| Crystal | Symmetry | System | Method | Result | measured |
|---|---|---|---|---|---|
| trigonal MgGeN2 | P3m1 | ε_biax = -2.25% in the (0001) plane, all other strains zero | MACE-MPA-0+D3(BJ) (machine-learned potential) | lowest ω_opt(Γ) (< 0 if imaginary) 122.9 1/cm | - |
| trigonal Pb3La3TlGa2 | P3 | - | PET-OMAD-S (machine-learned potential) | lowest ω_opt(Γ) (< 0 if imaginary) 14.05 1/cm | - |
| Sn2SSe | - | sheet, -1.2% uniaxial strain along a shortest lattice vector | PET-OMAD-S (machine-learned potential) | lowest ω_opt(Γ) (< 0 if imaginary) -61.55 1/cm | - |
| SbGa2Al3N6 | Cm | - | MACE-MPA-0 (machine-learned potential) | lowest ω_opt(Γ) (< 0 if imaginary) 104.1 1/cm | - |
| cotunnite-type PbF2 | - | +1% (010) biaxial strain | DFT (PBEsol) | lowest ω_opt(Γ) (< 0 if imaginary) 23.60 1/cm; one-third of the trace of the high-frequency dielectric tensor 3.670; static refractive index n(0) averaged over directions 1.916 | unstrained PbF2 (fluorite, Fm-3m): electronic permittivity 2.9 (approximate value); unstrained PbF2 (orthorhombic, Pnma): refractive index 1.83 (powder, average index) |
| monoclinic Ca2Mg4SbBi3 | Cm | - | PET-MAD-S 1.6+D3(BJ) (machine-learned potential) | lowest ω_opt(Γ) (< 0 if imaginary) 42.41 1/cm | - |
| trigonal ordered Ga0.875Al0.125Sb | P3m1 | - | PET-OMAD-S (machine-learned potential) | lowest ω_opt(Γ) (< 0 if imaginary) 21.82 1/cm | - |
| orthorhombic ordered Ta0.5Nb0.5Bi | Imm2 | - | DFT (PBEsol) | lowest ω_opt(Γ) (< 0 if imaginary) 82.56 1/cm | - |
| orthorhombic GaInAsN | Pmm2 | - | DFT (PBEsol) | lowest ω_opt(Γ) (< 0 if imaginary) 77.62 1/cm | - |
| hexagonal TaAlN2 | P-6 | - | PET-OMat-S (machine-learned potential) | lowest ω_opt(Γ) (< 0 if imaginary) 128.0 1/cm | - |
| hexagonal BN | P-6m2 | +2% (0001) biaxial strain | optB88-vdW | lowest ω_opt(Γ) (< 0 if imaginary) 45.63 1/cm | - |
| cubic Ni2ZnGe | Fm-3m | - | DFT (PBEsol) | lowest ω_opt(Γ) (< 0 if imaginary) 149.3 1/cm | - |
| monoclinic ordered AlP0.25As0.75 | Cm | in the Ga4PAs3 lattice | DFT (PBEsol) | lowest ω_opt(Γ) (< 0 if imaginary) 69.05 1/cm | - |
| trigonal In3P2Sb | P3m1 | - | PET-OMAD-S (machine-learned potential) | lowest ω_opt(Γ) (< 0 if imaginary) 38.45 1/cm | - |
| cubic Li3Bi | Fm-3m | - | DFT (PBE) | lowest ω_opt(Γ) (< 0 if imaginary) 161.3 1/cm | - |
| orthorhombic Nb2V3Mo3 | Pmm2 | - | PET-OMat-S (machine-learned potential) | lowest ω_opt(Γ) (< 0 if imaginary) 90.76 1/cm | - |
| GaBN2 | P3m1 | - | DFT (PBEsol) | lowest ω_opt(Γ) (< 0 if imaginary) 260.8 1/cm; one-third of the trace of the high-frequency dielectric tensor 5.460; static refractive index n(0) averaged over directions 2.337; optical birefringence (extraordinary minus ordinary) 0.085 | - |
| zinc-blende CuBr | - | -1% (111) biaxial strain | GFN1-xTB (tight binding) | lowest ω_opt(Γ) (< 0 if imaginary) 170.8 1/cm | - |
| monoclinic ordered Sc0.75Al0.25N | C2/m | strained +6.75% in shear between [100] and [010] | r2SCAN meta-GGA | lowest ω_opt(Γ) (< 0 if imaginary) 153.7 1/cm | - |
| tetragonal SrCaPbTiO6 | I-4 | - | DFT (PBEsol) | lowest ω_opt(Γ) (< 0 if imaginary) -136.7 1/cm | - |
| trigonal Sn3SeTe2 | P-3m1 | -2.25% (0001) biaxial strain | DFT (PBE) | lowest ω_opt(Γ) (< 0 if imaginary) -52.08 1/cm | - |
| orthorhombic ordered Sc0.5In0.5N | Pmn2_1 | uniaxial strain ε = +1.6% along [001] | DFT (PBEsol) | lowest ω_opt(Γ) (< 0 if imaginary) 94.41 1/cm; one-third of the trace of the high-frequency dielectric tensor 7.000; static refractive index n(0) averaged over directions 2.646 | - |
| tetragonal HfZrNbN3 | I4mm | - | PET-MAD-S 1.6 (machine-learned potential) | lowest ω_opt(Γ) (< 0 if imaginary) 94.86 1/cm | - |
| tetragonal MgWO4 | I4_1/amd | - | DFT (PBE) | lowest ω_opt(Γ) (< 0 if imaginary) 44.93 1/cm | - |